First-principles data

compound, space group, functional, BSE energy of the first d-d exciton [eV]
TiV2O4, "Fd-3m, cubic", the spin-polarised Bethe-Salpeter equation (on G0W0's levels from HSE06), 1.15